Relaxed structures from a DFT study of MoF5 adsorbed on Si-terminated Mo3Si(110) precovered with 8.9 Si per nm²

They can include metastable forms and reference structures, such as a clean host or a free molecule. Learned potentials proposed many of the starting structures, and made any amorphous part.

A slab (F5Mo49Si36, net moment 1 μB), relaxed in rev-vdW-DF2 with the first 32 atoms held:
90
Lattice="11.9807 0 0 -3.9936 11.2955 0 0 0 25" pbc="T T F"
Si 5.99 0 6
Si 9.984 1.412 6
Si 1.997 2.824 6
Si 5.99 4.236 6
Si -1.997 5.648 6
Si 1.997 7.06 6
Si 5.99 8.472 6
Si -1.997 9.884 6
Mo 0.499 0.706 6.865
Mo 3.494 0.706 6.865
Mo -0.499 3.53 6.865
Mo 8.486 3.53 6.865
Mo 4.493 6.354 6.865
Mo 7.488 6.354 6.865
Mo 0.499 9.178 6.865
Mo 3.494 9.178 6.865
Mo 7.987 0.706 7.729
Mo 5.99 2.118 7.729
Mo 3.994 3.53 7.729
Mo 1.997 4.942 7.729
Mo 0 6.354 7.729
Mo -1.997 7.766 7.729
Mo 7.987 9.178 7.729
Mo 5.99 10.589 7.729
Mo 1.498 2.118 8.594
Mo 10.483 2.118 8.594
Mo 6.489 4.942 8.594
Mo 9.485 4.942 8.594
Mo 2.496 7.766 8.594
Mo 5.491 7.766 8.594
Mo -1.498 10.589 8.594
Mo 1.498 10.589 8.594
Si 7.998 2.82 9.448
Si 3.984 5.645 9.443
Si 7.99 7.062 9.438
Si 0.011 8.488 9.432
Si 3.995 9.881 9.43
Si 0.002 0.002 9.459
Si 3.989 1.41 9.451
Si -0.007 4.229 9.459
Mo 9.455 0.649 10.318
Mo 6.535 0.74 10.311
Mo 5.456 3.485 10.294
Mo 2.514 3.607 10.32
Mo 1.461 6.305 10.321
Mo -1.449 6.405 10.29
Mo -2.529 9.144 10.315
Mo 6.518 9.212 10.329
Mo 2.016 0.728 11.146
Mo 7.958 4.926 11.131
Mo 5.974 6.34 11.098
Mo 3.997 7.747 11.088
Mo 2.006 9.171 11.127
Mo 0.007 2.119 11.165
Mo 9.976 3.521 11.171
Mo 0.01 10.607 11.161
Mo 4.45 2.078 12.08
Mo 7.607 2.156 12.126
Mo 3.572 5.082 12.132
Mo 8.425 7.646 12.091
Mo -0.41 7.921 12.08
Mo 4.401 10.406 12.123
Mo 7.544 10.689 12.134
Mo 0.354 4.912 12.193
Si 5.911 4.11 12.733
Si 9.943 5.71 12.683
Si 6.055 0.144 12.759
Si 9.949 1.302 12.764
Si 2.096 2.994 12.761
Si 1.974 7.005 12.77
Si 6.057 8.513 12.82
Si -2.1 9.791 12.8
Si 0.809 1.018 13.635
Si 7.356 5.971 13.615
Si 0.718 9.591 13.62
Si 3.284 0.473 13.658
Si -0.582 3.127 13.696
Si 8.655 3.845 13.685
Si 4.992 6.549 13.77
Si 3.171 8.979 13.788
Si -0.197 6.432 14.129
Si 8.055 0.735 14.317
Si -2.169 7.746 14.285
Si 6.089 10.633 14.325
Mo 2.935 6.699 15.235
F 2.632 4.827 15.331
F 0.738 6.758 15.514
F 3.384 8.966 15.497
F 4.971 6.466 15.628
F 2.784 6.961 17.089

A slab (F5Mo49Si36, net moment 1 μB), relaxed in rev-vdW-DF2 with the first 32 atoms held:
90
Lattice="11.9807 0 0 -3.9936 11.2955 0 0 0 25" pbc="T T F"
Si 5.99 0 6
Si 9.984 1.412 6
Si 1.997 2.824 6
Si 5.99 4.236 6
Si -1.997 5.648 6
Si 1.997 7.06 6
Si 5.99 8.472 6
Si -1.997 9.884 6
Mo 0.499 0.706 6.865
Mo 3.494 0.706 6.865
Mo -0.499 3.53 6.865
Mo 8.486 3.53 6.865
Mo 4.493 6.354 6.865
Mo 7.488 6.354 6.865
Mo 0.499 9.178 6.865
Mo 3.494 9.178 6.865
Mo 7.987 0.706 7.729
Mo 5.99 2.118 7.729
Mo 3.994 3.53 7.729
Mo 1.997 4.942 7.729
Mo 0 6.354 7.729
Mo -1.997 7.766 7.729
Mo 7.987 9.178 7.729
Mo 5.99 10.589 7.729
Mo 1.498 2.118 8.594
Mo 10.483 2.118 8.594
Mo 6.489 4.942 8.594
Mo 9.485 4.942 8.594
Mo 2.496 7.766 8.594
Mo 5.491 7.766 8.594
Mo -1.498 10.589 8.594
Mo 1.498 10.589 8.594
Si 4.003 1.413 9.444
Si -0.011 4.24 9.448
Si -0.003 8.474 9.431
Si 3.983 9.869 9.433
Si 7.985 11.293 9.438
Si 7.993 2.83 9.46
Si 3.998 5.65 9.451
Si 7.985 7.058 9.458
Mo 9.437 0.656 10.292
Mo 6.526 0.755 10.322
Mo 5.472 3.452 10.319
Mo 2.531 3.576 10.293
Mo 1.453 6.319 10.31
Mo -1.471 6.409 10.319
Mo -2.524 9.145 10.329
Mo 6.523 9.211 10.314
Mo 2.013 0.721 11.097
Mo 0.028 2.133 11.13
Mo 5.97 6.331 11.145
Mo 1.987 9.184 11.127
Mo -0.003 10.609 11.09
Mo 9.992 3.539 11.171
Mo 7.98 4.941 11.164
Mo 3.983 7.748 11.161
Mo 4.416 1.98 12.133
Mo 0.374 4.908 12.126
Mo 3.536 4.983 12.079
Mo 8.433 7.664 12.133
Mo -0.408 7.947 12.12
Mo 4.407 10.435 12.08
Mo 7.55 10.709 12.091
Mo 7.637 2.148 12.194
Si 10.029 1.355 12.689
Si 2.074 2.954 12.732
Si 6.016 0.055 12.77
Si 5.891 4.066 12.758
Si -1.966 5.751 12.77
Si 1.931 6.916 12.759
Si 6.096 8.564 12.798
Si -2.063 9.838 12.82
Si 0.651 1.073 13.611
Si 7.166 6.055 13.633
Si 3.28 8.765 13.618
Si -0.63 3.198 13.685
Si 8.542 3.946 13.699
Si 4.699 6.588 13.657
Si 3.005 0.505 13.767
Si 0.825 9.374 13.783
Si 8.187 0.626 14.13
Si -0.068 6.332 14.318
Si -2.097 7.725 14.327
Si 6.166 10.608 14.284
Mo 5.058 0.362 15.235
F 5.363 2.233 15.333
F 7.256 0.302 15.516
F 0.616 9.389 15.493
F 3.026 0.586 15.631
F 5.21 0.095 17.088

A slab (F5Mo49Si36, net moment 1 μB), relaxed in rev-vdW-DF2 with the first 32 atoms held:
90
Lattice="11.9807 0 0 -3.9936 11.2955 0 0 0 25" pbc="T T F"
Si 5.99 0 6
Si 9.984 1.412 6
Si 1.997 2.824 6
Si 5.99 4.236 6
Si -1.997 5.648 6
Si 1.997 7.06 6
Si 5.99 8.472 6
Si -1.997 9.884 6
Mo 0.499 0.706 6.865
Mo 3.494 0.706 6.865
Mo -0.499 3.53 6.865
Mo 8.486 3.53 6.865
Mo 4.493 6.354 6.865
Mo 7.488 6.354 6.865
Mo 0.499 9.178 6.865
Mo 3.494 9.178 6.865
Mo 7.987 0.706 7.729
Mo 5.99 2.118 7.729
Mo 3.994 3.53 7.729
Mo 1.997 4.942 7.729
Mo 0 6.354 7.729
Mo -1.997 7.766 7.729
Mo 7.987 9.178 7.729
Mo 5.99 10.589 7.729
Mo 1.498 2.118 8.594
Mo 10.483 2.118 8.594
Mo 6.489 4.942 8.594
Mo 9.485 4.942 8.594
Mo 2.496 7.766 8.594
Mo 5.491 7.766 8.594
Mo -1.498 10.589 8.594
Mo 1.498 10.589 8.594
Si 3.991 1.418 9.441
Si 3.985 5.641 9.434
Si 7.991 7.057 9.438
Si 0.015 8.487 9.44
Si 3.987 9.88 9.429
Si 11.978 0.002 9.454
Si 7.994 2.812 9.452
Si -0.004 4.232 9.465
Mo 9.455 0.648 10.319
Mo 6.524 0.728 10.329
Mo 5.458 3.484 10.291
Mo 2.517 3.609 10.316
Mo 1.463 6.312 10.328
Mo -1.442 6.411 10.303
Mo -2.53 9.136 10.307
Mo 6.516 9.215 10.32
Mo 2.007 0.726 11.127
Mo 7.96 4.925 11.135
Mo 5.978 6.336 11.097
Mo 4.001 7.735 11.063
Mo 0.003 10.621 11.146
Mo 0.003 2.118 11.171
Mo 9.974 3.519 11.175
Mo 2.004 9.17 11.16
Mo 4.457 2.06 12.072
Mo 7.603 2.145 12.127
Mo 3.589 5.077 12.129
Mo 8.443 7.641 12.101
Mo -0.381 7.931 12.115
Mo 4.388 10.416 12.119
Mo 7.521 10.678 12.145
Mo 0.361 4.914 12.202
Si 2.105 3.005 12.744
Si 5.918 4.087 12.731
Si 9.948 5.694 12.691
Si 6.038 0.085 12.809
Si 9.941 1.309 12.775
Si 1.987 7.009 12.781
Si 6.076 8.492 12.796
Si -2.113 9.789 12.769
Si 0.787 0.995 13.633
Si 7.365 5.963 13.617
Si 3.178 0.608 13.654
Si -0.539 3.108 13.704
Si 8.627 3.844 13.685
Si 3.573 8.719 13.696
Si 0.407 9.771 13.681
Si 5.021 6.491 13.792
Si -0.206 6.407 14.14
Si 8.042 0.742 14.315
Si -2.173 7.714 14.306
Si 6.068 10.637 14.34
Mo 2.927 6.663 15.232
F 3.112 8.995 15.327
F 2.714 4.785 15.391
F 0.745 6.712 15.523
F 4.978 6.442 15.628
F 2.786 7.011 17.071

A slab (F5Mo49Si36, net moment 1 μB), relaxed in rev-vdW-DF2 with the first 32 atoms held:
90
Lattice="11.9807 0 0 -3.9936 11.2955 0 0 0 25" pbc="T T F"
Si 5.99 0 6
Si 9.984 1.412 6
Si 1.997 2.824 6
Si 5.99 4.236 6
Si -1.997 5.648 6
Si 1.997 7.06 6
Si 5.99 8.472 6
Si -1.997 9.884 6
Mo 0.499 0.706 6.865
Mo 3.494 0.706 6.865
Mo -0.499 3.53 6.865
Mo 8.486 3.53 6.865
Mo 4.493 6.354 6.865
Mo 7.488 6.354 6.865
Mo 0.499 9.178 6.865
Mo 3.494 9.178 6.865
Mo 7.987 0.706 7.729
Mo 5.99 2.118 7.729
Mo 3.994 3.53 7.729
Mo 1.997 4.942 7.729
Mo 0 6.354 7.729
Mo -1.997 7.766 7.729
Mo 7.987 9.178 7.729
Mo 5.99 10.589 7.729
Mo 1.498 2.118 8.594
Mo 10.483 2.118 8.594
Mo 6.489 4.942 8.594
Mo 9.485 4.942 8.594
Mo 2.496 7.766 8.594
Mo 5.491 7.766 8.594
Mo -1.498 10.589 8.594
Mo 1.498 10.589 8.594
Si 4.005 1.406 9.44
Si -0.012 4.238 9.448
Si 3.991 5.654 9.447
Si 7.982 7.059 9.449
Si -0.004 8.473 9.436
Si 3.985 9.875 9.438
Si 7.984 11.289 9.435
Si 7.996 2.822 9.458
Mo 9.448 0.662 10.312
Mo 6.53 0.754 10.335
Mo 5.477 3.461 10.305
Mo 2.525 3.58 10.29
Mo 1.448 6.316 10.313
Mo -1.476 6.402 10.326
Mo -2.528 9.14 10.322
Mo 6.525 9.214 10.314
Mo 2.006 0.731 11.094
Mo 0.016 2.125 11.128
Mo 5.961 6.327 11.138
Mo 1.984 9.183 11.136
Mo -0.005 10.604 11.11
Mo 9.985 3.538 11.162
Mo 7.979 4.943 11.155
Mo 3.982 7.753 11.162
Mo 4.452 2.032 12.086
Mo 0.355 4.896 12.129
Mo 3.528 4.992 12.077
Mo 8.426 7.641 12.121
Mo -0.407 7.922 12.121
Mo 4.397 10.441 12.089
Mo 7.547 10.721 12.107
Mo 7.656 2.148 12.204
Si 10.059 1.392 12.741
Si 2.074 2.958 12.726
Si 5.991 0.072 12.804
Si 5.898 4.085 12.752
Si -1.989 5.709 12.79
Si 1.924 6.911 12.762
Si 6.093 8.577 12.782
Si -2.096 9.78 12.794
Si 3.183 0.4 13.563
Si 0.851 0.93 13.637
Si 7.1 6.118 13.635
Si 3.284 8.773 13.632
Si -0.395 3.079 13.712
Si 8.402 4.002 13.719
Si 4.661 6.61 13.661
Si 0.84 9.323 13.81
Si 8.186 0.625 14.133
Si -0.078 6.319 14.311
Si -2.117 7.702 14.322
Si 6.174 10.628 14.29
Mo 4.994 0.341 15.351
F 7.284 0.34 15.519
F 5.383 2.182 15.455
F 0.538 9.324 15.488
F 3.176 0.493 16.016
F 1.4 11.181 17.125

A slab (F5Mo49Si36), relaxed in rev-vdW-DF2 with the first 32 atoms held:
90
Lattice="11.9807 0 0 -3.9936 11.2955 0 0 0 25" pbc="T T F"
Si 5.99 0 6
Si 9.984 1.412 6
Si 1.997 2.824 6
Si 5.99 4.236 6
Si -1.997 5.648 6
Si 1.997 7.06 6
Si 5.99 8.472 6
Si -1.997 9.884 6
Mo 0.499 0.706 6.865
Mo 3.494 0.706 6.865
Mo -0.499 3.53 6.865
Mo 8.486 3.53 6.865
Mo 4.493 6.354 6.865
Mo 7.488 6.354 6.865
Mo 0.499 9.178 6.865
Mo 3.494 9.178 6.865
Mo 7.987 0.706 7.729
Mo 5.99 2.118 7.729
Mo 3.994 3.53 7.729
Mo 1.997 4.942 7.729
Mo 0 6.354 7.729
Mo -1.997 7.766 7.729
Mo 7.987 9.178 7.729
Mo 5.99 10.589 7.729
Mo 1.498 2.118 8.594
Mo 10.483 2.118 8.594
Mo 6.489 4.942 8.594
Mo 9.485 4.942 8.594
Mo 2.496 7.766 8.594
Mo 5.491 7.766 8.594
Mo -1.498 10.589 8.594
Mo 1.498 10.589 8.594
Si 3.992 1.402 9.443
Si 7.998 2.817 9.442
Si 3.98 5.659 9.437
Si 7.996 7.066 9.439
Si 4.001 9.867 9.429
Si -0.013 4.245 9.461
Si -0.009 8.471 9.456
Si -3.987 11.279 9.458
Mo 6.537 0.737 10.311
Mo 9.463 0.661 10.305
Mo 5.467 3.479 10.272
Mo 2.505 3.588 10.287
Mo 1.457 6.326 10.343
Mo -1.454 6.424 10.345
Mo -2.521 9.117 10.333
Mo 6.516 9.208 10.345
Mo 2.022 0.717 11.144
Mo 0.011 2.098 11.149
Mo 7.971 4.923 11.118
Mo 5.993 6.323 11.085
Mo 4.006 7.74 11.148
Mo 2 9.171 11.078
Mo 0.01 10.589 11.135
Mo 9.985 3.509 11.152
Mo 4.444 2.067 12.056
Mo 7.615 2.145 12.129
Mo 3.562 5.038 12.06
Mo 4.408 10.471 12.085
Mo 7.537 10.69 12.146
Mo 0.344 4.905 12.175
Mo 8.397 7.625 12.157
Mo -0.354 7.942 12.254
Si 2.096 2.988 12.739
Si 5.898 4.094 12.711
Si 9.879 5.637 12.711
Si 5.974 0.148 12.776
Si 9.988 1.353 12.765
Si 2.02 6.954 12.836
Si 5.989 8.505 12.824
Si -2.109 9.767 12.769
Si 0.873 0.948 13.642
Si 3.298 0.543 13.664
Si -0.434 3.061 13.703
Si 8.315 3.991 13.708
Si 7.037 6.123 13.653
Si 4.684 6.5 13.729
Si 3.027 9.387 13.716
Si 0.43 9.71 13.919
Si -0.288 6.213 14.148
Si 8.149 0.852 14.304
Si -2.246 7.53 14.344
Si 6.072 10.618 14.307
F 3.901 6.896 15.216
Mo 1.851 7.95 15.211
F 3.209 9.61 15.506
F 0.557 6.2 15.607
F 0.174 9.251 15.657
F 2.206 7.727 17.045
